- MoReS6 (P4/m), at 6 GPa: PBE volume 20 Å³ per atom